DFT results

| compound | symmetry | method | result |
|---|---|---|---|
| Cu₂ZnGeTe₂S₂ | Fmm2 | r2SCAN+rVV10 | volume 22.3 Å³/atom |
| Mg₂CdZn₂Te₅ | C2 | DD-r2SCANH with spin-orbit coupling | calculated band gap 2.64 eV |
| ScHf₂N₃ | C2/m | r2SCAN+rVV10, for the best-conducting or the mean polarisation | energy of the lowest plasmon for the best-conducting or the mean polarisation 2.85 eV |
| orthorhombic calcium hafnium oxide | Pnma | r²SCAN | net magnetic moment 0.00 μB/atom |